Computed values

1. trigonal PtAsF [P3m1], 2D sheet, 5L: rev-vdW-DF2 (remark: doubtful) work function Φ 4.3 eV
2. (001)-oriented delta′-Ti$_2$N surface [I4$_1$/amd], 8.9-Å-thick slab: BLYP work function Φ 3.2 eV
3. (100)-oriented orthorhombic TaTiN surface [Cmmm], 3.5-Å-thick slab: PBEsol work function Φ 3.2 eV
4. (11$\bar{2}$0)-oriented rhombohedral Bi surface, 4.6-Å-thick slab: PBEsol work function Φ 3.9 eV; vs measured: Bi (R-3m): work function = 4.31 eV (298 K, photoelectric)
5. (11$\bar{2}$0)-oriented rhombohedral Sb surface [R$\bar{3}$m], 8.7-Å-thick slab: revPBE+D3(BJ) work function Φ 4.0 eV; vs measured: Sb (R-3m): work function = 4.55 eV (polycrystal, preferred literature value)
6. (11$\bar{2}$0)-oriented hexagonal BaSi$_2$ surface [P6/mmm], 12.3-Å-thick slab: LDA work function Φ 3.3 eV
7. rhombohedral GeSb$_2$Se$_4$ [R3m], 2D sheet, 1 ML: LDA+SOC (remark: doubtful) work function Φ 5.8 eV
8. (010)-oriented marcasite-type NiSb$_2$ surface, 12.5-Å-thick slab: PBEsol work function Φ 4.6 eV
9. (010)-oriented orthorhombic ZrP$_2$ surface [Pnma], 7.0-Å-thick slab: LDA work function Φ 4.8 eV
10. TiReSi, (10-10) film, about 8 Å thick (on the ordered crystal's own axes), with Mo for the outermost Re: r2SCAN+SOC work function Φ 4.5 eV
11. (100)-oriented tetragonal CuNiCo$_2$ surface [I4/mmm], 6.9-Å-thick slab: PBEsol work function Φ 4.8 eV
12. Ti2CoNiSi2 [Pmn21], (100) surface, 3.7 Å film: PBE work function Φ 4.5 eV